Calculated properties

When Zn at the Ga position adjacent to O at the P position in gallium(III) phosphide (charge -1, spin 1/2, about Cs symmetry, nucleus: P with 4 Ga at 2.35 to 2.39 Å, 2.39 Å from the atom with the most spin) is calculated with DD-PBE0 on HSE06 geometries (remark: this charge is never the stable one; the isotropic part lacks core polarization), the isotropic ³¹P hyperfine coupling a is 80.7 MHz and the axial ³¹P hyperfine coupling b (A∥ = a + 2b) is 14.0 MHz.